Computed values

Q: What does HSE06@PBE give for a 2D form of Sn2HfS6?
A: The E_vac − E_CBM is 5.43 eV.

Q: What does LDA give for tetraindium triselenide (#58)?
A: The volume is 26.0 Å³ per atom.

Task: estimate the r²SCAN+rVV10 result for Fe replacing Mn (Fe_Mn) (site 1 of 2) in Mn4MgO6 (#2) (1 of 12 replaced).
Answer: net magnetic moment of the simulation cell (spin only) 5 μ_B and largest local magnetic moment (spin contribution) 3.798 μ_B

Q: What does PBE give for a neutral P vacancy (9-fold site) in MoRuP (P31m) (27-atom cell)?
A: The average displacement of first-nearest-neighbor atoms away from the defect site is -0.123 Å and the max. displacement of host atoms is 0.381 Å.

Task: estimate the PBE+D3(BJ) result for GaIn3Se3S (#156).
Answer: unit-cell edge length a 3.925 Å, lattice parameter c 16.31 Å, density 5.212 g/cm3, average nearest-neighbor distance 2.586 Å and average distance d_avg from S to the 3 nearest atoms 2.545 Å

Task: estimate the PBEsol result for Ru3Co (Imm2).
Answer: magnetic moment per atom 0.17 μ_B/atom

Q: What does MACE-MPA-0 (machine-learned potential) give for thortveitite-type cadmium pyrovanadate?
A: The shear modulus (VRH average) is 26.69 GPa, the E_Hill is 72.16 GPa, the Hill-averaged Poisson ratio is 0.351, the isotropic aggregate VP is 5.132 km s⁻¹, the transverse sound velocity vt of the polycrystalline aggregate is 2.456 km s⁻¹ and the Debye temperature derived from elastic moduli is 333.7 K.

Task: estimate the r2SCAN result for Sn5Mn6MgGe (#183).
Answer: average DOS within approximately ±0.4 eV of the Fermi level 0.606 states/eV per atom, DOS spin polarization near EF -37.88 %, largest local magnetic moment (spin contribution) 3.659 μ_B and mixing enthalpy with respect to P6/mmm MgMn6Sn6 and P6/mmm MgMn6Ge6 31.16 meV/atom

Q: What does optB86b-vdW give for Cr replacing Fe (Cr_Fe) (next to 6 Fe and 2 Mn) in Fe5Mn (#164) (20% Cr doping) (remark: doubtful)?
A: The average DOS within approximately ±0.4 eV of the Fermi level is 0.983 states/eV per atom, the DOS spin polarization near EF is 4.35 %, the net magnetic moment of the simulation cell (spin only) is 8.547 μ_B and the largest local magnetic moment (spin contribution) is 2.052 μ_B.

Q: What does PBEsol give for S substituting for Ge (site 1 of 5) in SiGe (Imm2) (20% S)?
A: The unit-cell edge length a is 4.078 Å, the cell parameter along the b axis is 4.078 Å, the lattice parameter c is 24.91 Å, the mean dopant-site bond length (CN = 4) is 2.270 Å and the ΔV/V (per-atom volumes) is -2.561 %.

Q: What does PBEsol give for a (001) slab of γ-nickel (6.9 Å thick layer)?
A: The average DOS within approximately ±0.2 eV of the Fermi level is 1.808 states/eV per atom, the DOS spin polarization near EF is -81.76 % and the largest local magnetic moment (spin contribution) is 0.708 μ_B.

Q: What does PBEsol give for the (010) surface of WMo4C5 (Amm2) (14.5 Å film)?
A: The average nearest-neighbor distance is 2.141 Å, the film thickness (nucleus to nucleus) is 12.84 Å and the shortest interatomic distance d_min is 2.021 Å.

Task: estimate the r2SCAN result for a neutral missing Nb atom (v_Nb) in NbHfC2 (#123) (32 atoms per supercell).
Answer: average DOS within approximately ±0.4 eV of the Fermi level 0.231 states/eV per atom

Task: estimate the LDA result for a neutral missing As atom (v_As) in In4PAsSb2 (#160) (relative to the pure elements, supercell of 32 atoms) (remark: doubtful: it includes the strain energy of another functional's geometry).
Answer: formation energy E_f 2.33 eV

Task: estimate the PBEsol result for Zn substituting for Al in Ge2SbAlTe5 (P3m1) (1 in 4) (remark: doubtful: it includes the strain energy of another functional's geometry).
Answer: energy of substitution 0.57 eV

Task: estimate the optB88-vdW result for Ti2Cl3I2Br (#6).
Answer: formation energy from the elements -1.72 eV atom⁻¹